Fe substituting for Ir (site 1 of 3) in Y2Ir4NiGa3 in C222 (1 in 12) was studied in DFT (PBEsol), where its unit-cell edge length a equals 5.584 Å, its lattice constant b equals 5.573 Å, its cell length c equals 10.89 Å, its avg. dopant–NN distance (4 neighbors) equals 2.473 Å and its change in average atomic volume equals -0.670 %.

MgPdNiIn in F-43m was studied in DFT (r2SCAN), where its formation energy equals -0.42 eV/atom.

Within DFT-LDA, Mn3Fe3Ge2 in P-6m2 is found to have an electronic DOS in a window of about ±0.4 eV centered on the Fermi energy of 0.971 states/eV per atom, a spin polarization P close to the Fermi level of -27.13 % and a maximum local spin moment of 2.880 μ_B.

N_{O} in cesium trifluoromethoxide (CsCOF3) in P2_1/c (1-in-4 replacement) was studied in SevenNet-0 (machine-learned potential), where its substitutional energy equals 4.64 eV.

The (1 1 0) facet of CoPt4Zn in P4/mmm (slab thickness = 3.9 Å) was studied in DFT (PBEsol), where its surface energy per unit area equals 2.25 J m⁻².

The (001) surface of ZrPdIn2 in Cmcm (10.4 Å film) was studied in r²SCAN+SOC, where its work function φ equals 4.16 eV.

Within DFT (r2SCAN), Ga_{Hg} (next to 1 Se and 3 Te) in ordered HgSe0.125Te0.875 in P-42m (6.25% Ga substitution) is found to have a unit-cell edge length a of 6.532 Å, a cell length c of 12.98 Å, an avg. dopant–NN distance (4 neighbors) of 2.640 Å and a change in average atomic volume of -0.298 %.

Cu2HgGeTeS3 in Cm was studied in DFT (PBEsol), where its strong-absorption onset (α = 10 μm⁻¹) equals 1.217 eV, its optical reflectance for 589 nm light equals 33.15 %, its refractive index at a wavelength of 589 nm equals 3.199, its Im(ñ) at 589 nm equals 1.229, its refractive index at a wavelength of 193 nm equals 1.913 and its Im(ñ) at 193 nm equals 1.945.

Within hybrid DFT (HSE06), V_{In}[0] (site 3 of 3) in Y3In3Ga2N8 in Pm (32-atom cell, μ_i = μ_i(pure element)) (remark: doubtful: it includes the strain energy of another functional's geometry) is found to have an E_form of 6.05 eV.

Rb2KAs in P6_3/mmc was studied in SevenNet-0 (machine-learned potential), where its arithmetic mean of the Voigt and Reuss shear moduli equals 7.22 GPa, its Young's modulus (Voigt–Reuss–Hill average) equals 17.94 GPa, its elastic stiffness coefficient c11 equals 20.38 GPa, its elastic stiffness coefficient c12 equals 6.86 GPa, its elastic stiffness coefficient c13 equals 7.14 GPa and its elastic stiffness coefficient c33 equals 21.17 GPa.

Within r²SCAN+SOC, the (1 1 0) facet of LaSc5Al4 in P4/mmm (slab thickness = 9.5 Å) (remark: doubtful: it includes the strain energy of another functional's geometry) is found to have a surface energy per unit area of 1.25 J m⁻².

Within HISS, BaYB12 in Fm-3m is found to have an electronic DOS in a window of about ±0.4 eV centered on the Fermi energy of 0.061 states/eV per atom.

Within HISS, the (0 1 0) facet of Pd4Au3Sn2 in C2/m (slab thickness = 8.3 Å) (remark: doubtful: it includes the strain energy of another functional's geometry) is found to have a surface energy per unit area of 1.15 J m⁻².

Within PET-OMat-S (machine-learned potential), Ni4Cu4Zn in I4/mmm is found to have a K_0 of 165 GPa.

Within r²SCAN+rVV10, ordered NbSe1.75S0.25 in P3m1 is found to have an average volume per atom of 21.8 Å³ per atom.

Within DFT (PBEsol), As_{Al} in Ti3AlC in C2/m (1-in-7 replacement) is found to have an electronic DOS in a window of about ±0.4 eV centered on the Fermi energy of 0.747 states/eV per atom.

Within r²SCAN+SOC, the (1 0 1) facet of Mg3PtAu2 in P4/mmm (slab thickness = 9.1 Å) is found to have an electronic DOS in a window of about ±0.2 eV centered on the Fermi energy of 0.333 states/eV per atom.

Within DFT (r2SCAN), V_{Te}[0] (next to 1 Be) in BeCd2HgTe4 in Pmm2 (32-atom cell, μ_i = μ_i(pure element)) is found to have an E_form of 1.91 eV.

Within hybrid DFT (HSE06), Cs4Pb4I9Br3 in Pm is found to have a volumetric mass density of 4.976 g/cm³, an average nearest-neighbor distance of 3.294 Å, a unit-cell edge length a of 10.81 Å, a lattice constant b of 4.764 Å, a cell length c of 17.77 Å and a lattice angle β of the conventional cell of 90.44 °.

Within DFT (r2SCAN), N substituting for O (site 1 of 4) in LaCrO4 in P21/c (1 in 16) is found to have a net magnetic moment of the simulation cell (spin only) of 3 μ_B and a maximum local spin moment of 0.808 μ_B.

Within MACE-MPA-0 (machine-learned potential), Cu substituting for Zn in Ba2ZnSi3 in Fmmm (1 in 4) is found to have a substitutional energy of -0.04 eV.

Within HISS, the (001) surface of NiAu2 in C2/m (20.1 Å film) (remark: doubtful: it includes the strain energy of another functional's geometry) is found to have a surface energy per unit area of 0.88 J m⁻².

P substituting for B in Ta2FeB2 in P4/mbm (1 in 12) was studied in HSE12 (remark: doubtful), where its net magnetic moment of the simulation cell (spin only) equals 14.17 μ_B.

Pt_{Si}[0] (next to 3 Ir, 1 Pt and 5 Zr) in Zr2IrPtSi2 in Pmn2_1 (24 atoms/cell) was studied in DFT (r2SCAN), where its displacement d_max of the most displaced host atom equals 0.170 Å.

Within HSE03, the (1 0 0) facet of WMo2O6 in P4_2/mnm (slab thickness = 4.9 Å) is found to have an electronic DOS in a window of about ±0.2 eV centered on the Fermi energy of 0.452 states/eV per atom.

NaGeSbTe3 in Cm was studied in DFT (PBEsol), where its average volume per atom equals 29.1 Å³ per atom.

The (11-20) surface of CsLuTe2 in R-3m (4.4 Å film) was studied in hybrid DFT (HSE06), where its surface energy per unit area equals 0.23 J m⁻².

Within r²SCAN+D3(BJ), V_{Zn}[0] in CdZnSn2As4 in I-4 (40-atom cell, μ_i = μ_i(pure element)) (remark: doubtful) is found to have an E_form of 2.31 eV.

V_{Ge}[0] (site 1 of 3) in ordered Ge0.75Si0.25 in P2_1/m (+2% biaxial strain in the (001) plane ({10-10} of the parent hexagonal lattice), 32-atom supercell) was studied in DFT (r2SCAN) (remark: doubtful), where its net magnetic moment of the simulation cell (spin only) equals 0.497 μ_B and its maximum local spin moment equals 0.171 μ_B.

Within DFT (PBEsol), Co3NiAg2Al6 in I4mm is found to have an enthalpy of mixing ΔH_mix from the P4/mmm end members Co2AgAl3 and Ni2AgAl3 of 6.417 meV atom⁻¹, a Poisson's ratio ν_H in the Hill approximation of 0.312, a longitudinal wave speed c_L in a polycrystal of 5.952 km/s, a shear sound speed (polycrystalline) of 3.111 km/s and a Debye temperature from elastic wave velocities of 441.9 K.

Within SevenNet-0+D3(BJ) (machine-learned potential), Y2BiCu3O6 in C2/m is found to have a formation energy of -1.90 eV/atom.

Within rMS-RPBEl, Al_{Ge} (next to 6 Cu and 3 Rh) in CuRhGe in P-62m (1-in-9 replacement) (remark: doubtful: it includes the strain energy of another functional's geometry) is found to have a substitutional energy of -0.33 eV.